DFT results

crystal  space group  system  method  density of states within about 0.4 eV of the Fermi level [states/eV per atom]
CaGe3Mg4  P4/mmm, No. 123  -  optB86b-vdW  0.210
CGaNb2 MAX phase  -  Zn substitutional on Ga, substitution level 1/8  r2SCAN+D3(BJ)  0.380